DFT results

formula & space group & system & functional & result \\
\hline
VPt$_2$Se$_4$Te$_2$ & P-3m1 & -2% biaxial strain in the (0001) plane & DFT-PBE & DOS near E$_F$ (about ±0.2 eV) 0.449 states/eV per atom; spin polarization near the Fermi level 64.51 %; largest local spin magnetic moment μ$_{spin}$ 1.975 μ_B \\
PtWSe$_4$ & P2/m & at 4 GPa & DFT (LDA) & DOS near E$_F$ (about ±0.2 eV) 0.555 states/eV per atom \\
LaNiSnH$_2$ & P6$_3$/mmc & +3% uniaxial strain along [0001], other dimensions held & DFT (LDA) & DOS near E$_F$ (about ±0.2 eV) 0.393 states/eV per atom \\
Ta2NbMoP4 & P3m1, trigonal & +1.5% (0001) biaxial strain & AM05 & DOS near E$_F$ (about ±0.2 eV) 0.296 states/eV per atom; E$_{strain}$ 5.955 meV per atom; direction-averaged in-plane stress σ$_{ip}$ (positive for tension) 4.345 GPa \\
La$_6$ZnSiC$_2$ & P4/mmm & - & revPBE & DOS near E$_F$ (about ±0.2 eV) 0.962 states/eV per atom \\
TaW2CN2 & Amm2 & - & DFT-PBE & DOS near E$_F$ (about ±0.2 eV) 0.337 states/eV per atom \\
Ru$_3$Cu$_4$Al$_3$ & Pm & at 5 GPa & DFT-PBEsol & DOS near E$_F$ (about ±0.2 eV) 0.498 states/eV per atom \\
Co$_2$OTe & P3m1 & +3.6% uniaxial strain along [11-20], other dimensions held & DFT-PBEsol & DOS near E$_F$ (about ±0.2 eV) 0.746 states/eV per atom; average Fermi velocity 1.797 10⁵ m/s; spin polarization near the Fermi level -31.28 %; largest local spin magnetic moment μ$_{spin}$ 2.090 μ_B; E$_{strain}$ 8.771 meV per atom; uniaxial stress (tension positive) 5.292 GPa \\
C54-titanium disilicide & - & at 9 GPa & DFT (LDA) & DOS near E$_F$ (about ±0.2 eV) 0.338 states/eV per atom \\
WNbS$_4$ & P-6m2 & -1% biaxial strain in the (0001) plane & PBE+D3(BJ) & DOS near E$_F$ (about ±0.2 eV) 0.412 states/eV per atom; E$_{strain}$ 3.427 meV per atom; direction-averaged in-plane stress σ$_{ip}$ (positive for tension) -2.829 GPa \\
NaSn$_2$As$_2$ & R-3m & -1.2% uniaxial strain along [1-100] & DFT-PBEsol & DOS near E$_F$ (about ±0.2 eV) 0.307 states/eV per atom; E$_{strain}$ 0.795 meV per atom; uniaxial stress (tension positive) -0.818 GPa \\
V2SeTe3 & P3m1 & - & DFT (LDA) & DOS near E$_F$ (about ±0.2 eV) 0.908 states/eV per atom; spin polarization near the Fermi level -12.49 %; largest local spin magnetic moment μ$_{spin}$ 0.490 μ_B \\